Computed values

- GdIr (P63/mmc): LDA+U+SOC density of states within about 0.2 eV of the Fermi energy 0.712 states/eV per atom, largest single-site spin moment (m_max) 6.882 Bohr magnetons, maximum absolute site-resolved orbital moment m_orb 0.031 Bohr magnetons
- C4Hf2TaW (Cmmm): WC density of states within about 0.2 eV of the Fermi energy 0.301 states/eV per atom
- RuTa5 (C2/m): BEEF-vdW density of states within about 0.2 eV of the Fermi energy 0.729 states/eV per atom
- Fe2MnPd (Cmmm): MS0 (remark: not the ground state) density of states within about 0.2 eV of the Fermi energy 0.779 states/eV per atom, ⟨v_F⟩ 3.320 10⁵ m/s, near-E_F spin polarization -61.79 %, largest single-site spin moment (m_max) 3.735 Bohr magnetons